{"compound": "H2 Li1 Na1", "space_group": "P4/mmm, #123", "method": "r²SCAN", "remark": "doubtful: the cell and its end members may not have kept one structure", "ΔE_mix vs. Fm-3m NaH and Fm-3m LiH [meV atom⁻¹]": 58.66}